Calculated properties

An O atom (bonded to 2 In and 2 Ga at 1.90 to 2.21 Å) in a-InGaZnO$_4$ at a low density of 5.24 g/cm³ (sample 1, generated by quenching, no defect introduced) was studied in HSE06 on r2SCAN geometries (remark: such values missed their lab check; a learned potential made the glass), where its electric quadrupole coupling constant C_Q of the O-17 nucleus equals -2.21 MHz.

Within optB88-vdW//r2SCAN+rVV10, RuO4 adsorbed on a full inhibitor layer of iodoethane (bound by EtI → C2H4* + I* + ½ H2; 2.5 per nm²), less one molecule per cell, on clean Ru(0001) (surface cell area 1.57 nm²) (remark: not checked against measurements) is found to have a molecular adsorption energy (negative if bound) of -4.21 eV.

Within rev-vdW-DF2//r2SCAN+rVV10, the reaction N(g) → N(surface) on bare Mo(100) following nitrogen adsorption, 1.3 × 10¹⁴ cm⁻² N added (0.79 nm² supercell) (remark: r2SCAN+rVV10 missed its lab check; r2SCAN+rVV10's magnetism here may be an artefact) is found to have a ΔE$_r$ averaged over coverage from 0 to this value of -7.57 eV.

SiMe3F adsorbed on bare cubic TaN(100), distorted (coverage 0.65 per nm², reacted: split into SiC3H9 (on N) and F (on Ta), 1 Si-F bond opened) was studied in vdW-DF2 (remark: the same calculation in r2SCAN+rVV10 missed its lab check; the thin slab distorts; the surface is metastable, as it has a lower form; other products may be lower), where its reactive adsorption energy relative to the gas-phase molecule (negative = exothermic) equals -1.21 eV.

(Mg, O)-codoped Al$_{0.67}$Sc$_{0.33}$N in the layered hexagonal structure (buckling fixed at zero, 4.17% cation and 4.17% anion substitution, respectively) (cell and ions relaxed to zero stress, single Al$_{30}$Sc$_{16}$Mg$_2$N$_{46}$O$_2$ SQS cell) was studied in r2SCAN+rVV10, where its cell volume divided by the number of cation sites equals 21.94 Å³ and its c/a lattice parameter ratio equals 1.253.

An H atom (neighbours Zn at 1.66 Å (which has 3 O), Zn at 1.78 Å (3 O), Zn at 2.01 Å (2 O); nearest O at 2.77 and 2.79 Å) at an O vacancy holding one H (charge -1; as H on metal; the missing O was bonded to 1 Ga and 3 Zn; nearest metals Zn at 1.4 Å, Zn at 1.9 Å, Zn at 2.0 Å, Ga at 2.3 Å and Zn at 3.3 Å) in gallium zinc oxide (amorphous, 1 Ga per 5 Zn) was studied in HSE06 on r2SCAN geometries (remark: such values missed their lab check, which had only other elements; a learned potential made the glass; it may ionize in a larger cell; metals trap two of the electrons, and in HSE06 such forms are almost never as stable as charge +1), where its C_Q(²H) equals 0.055 MHz and its asymmetry parameter of the nuclear quadrupole interaction equals 0.53.

Within HSE06 on r2SCAN+rVV10 geometries, antipolar orthorhombic (Pbca) ZrO2 with Ti on 37.5% of the cation sites (stress-free, one quasi-random Zr20Ti12O64 cell) (remark: not checked against measurements) is found to have a calculated bandgap energy (counting any defect levels) of 4.10 eV.

Within rev-vdW-DF2 on r2SCAN+rVV10 geometries, Mn single atom on defective free-standing 1H-MoSe$_2$ monolayer with a four-atom vacancy (1 Mo + 3 neighbouring Se) cut from the upper side (remark: not checked against measurements; the top is a crossing of two electronic states; assumes that the spin changes freely; leaving the opening costs more; this method shows no barrier at that structure) is found to have an E$_a$ for penetration of the sheet from above, from the landing site of -0.01 eV and an activation energy for passing through the sheet from below, starting from the landing site of -0.03 eV.

an isolated neutral N–Br atom pair (lowest state found, referenced to the free atoms) was studied in scalar-relativistic ωB97M-V (remark: not checked against measurements), where its interaction energy at a separation of 0.4 Å equals 991.4 eV, its interaction energy at a separation of 0.45 Å equals 713.6 eV, its interaction energy at a separation of 0.5 Å equals 526.0 eV, its interaction energy at a separation of 0.6 Å equals 305.6 eV, its interaction energy at a separation of 0.7 Å equals 187.1 eV and its interaction energy at a separation of 0.8 Å equals 113.8 eV.

The point defect Mn$_\text{i}$ in 2H-WSe$_2$ in P6$_3$/mmc was studied in r2SCAN+rVV10 with HSE06 band edges (remark: a lower state may be missing; less sure for a partly filled d or f shell; a charge may not be stable), where its (2+/1+) defect level above the top of the valence band equals 1.00 eV, its (2+/1+) defect level below the bottom of the conduction band equals 0.50 eV, its (1+/0) defect level above the top of the valence band equals 1.21 eV, its (1+/0) defect level below the bottom of the conduction band equals 0.30 eV, its (0/1−) defect level above the top of the valence band equals 1.40 eV and its (0/1−) defect level below the bottom of the conduction band equals 0.10 eV.

Within LAK on r2SCAN geometries, an In atom (neighbours O at 2.08, 2.15, 2.18, 2.20, 2.26 and 2.31 Å; nearest metal Zn at 3.03 Å; 4.94 Å from the defect) at an O vacancy (charge +1; the missing O was bonded to 4 In; nearest metals In at 2.0 Å, In at 2.3 Å, In at 2.4 Å, In at 2.8 Å and Zn at 3.7 Å) in indium zinc oxide (amorphous, 2 In per 1 Zn) (remark: not checked against measurements; a learned potential made the glass; the structure isn't a minimum in HSE06; it may ionize in a larger cell; the isotropic part lacks core polarization; this form is never the stable one in HSE06) is found to have an a$_{iso}$(¹¹⁵In) of 51.8 MHz, a principal value of A(¹¹⁵In) with the smallest magnitude of 51.1 MHz, an intermediate-magnitude principal value of the ¹¹⁵In hyperfine tensor of 51.5 MHz and a principal ¹¹⁵In hyperfine coupling constant of greatest magnitude of 52.9 MHz.

TaCl$_4$ on the Al-terminated (110) surface of Al$_3$Ta was studied in rev-vdW-DF2 (remark: the program warned about an electronic state), where its shortest bond between an Ta atom of the adsorbate and an Ta atom of the surface equals 2.69 Å, its minimum bond length from adsorbed-species tantalum to surface aluminum equals 2.99 Å, its minimum bond length from adsorbed-species chlorine to surface aluminum equals 2.41 Å and its r(Ta–Cl) within the adsorbate equals 2.48 Å.

the first transition state in the aqueous cleavage of the In-As bond of InCl2(H2O)-AsH2 (a cluster model of InAs) by HF (3 further explicit waters, etchant at 1 mol/L, a path on which the metal first binds the new group; at this point: In-F forms and H transfer) was studied in ωB97M-V/SMD//B3LYP-D4, where its Wiberg index of the scissile In–As bond to the leaving group equals 0.96, its IAO partial charge of the central In equals 1.04 e, its charge of the departing As atom in the intrinsic atomic orbital basis equals -0.12 e and its WBI(In–F, forming) equals 0.15.

Within HSE06 hybrid DFT, the point defect Sb$_\text{Si}$ in beta-Si$_3$N$_4$ in P6$_3$/m (total magnetic moment 0 μB for q = -1 and 1 μB for q = -2) (remark: it has rearranged away from the named sites) is found to have a mass-weighted atomic displacement between the relaxed -1 and -2 charge states of 2.35 amu^½ Å and a maximum displacement of any atom between the q = -1 and q = -2 geometries of 0.18 Å.

Within r2SCAN+rVV10, a free-standing (111) film of 5 cation layers cut from monoclinic (P21/c) Hf0.5Zr0.5O2 (Hf and Zr in alternate planes, with 4 H2O taken up on each face per 49 Å² cell) (remark: not checked against measurements; sensitive to the arrangement of H; the k-mesh can miss a band edge) is found to have an ionization energy of the surface with the higher vacuum level of 6.42 eV, an ionization energy of the surface with the lower vacuum level of 6.30 eV, an electron affinity E$_{ea}$ of the termination with the higher vacuum energy of 2.02 eV, an electron affinity of the surface with the lower vacuum level of 1.90 eV and a calculated bandgap energy (counting any surface states) of 4.41 eV.

AlB2-type MgB$_2$ in P6/mmm was studied in r2SCAN + Boltzmann transport (remark: this method missed its lab check), where its phonon-limited electrical resistivity along a at 373 K equals 10.2 μΩ-cm, its ρ$_c$(373 K), phonon-limited equals 9.50 μΩ-cm and its phonon-limited electrical resistivity at 373 K, averaged over directions equals 9.94 μΩ-cm.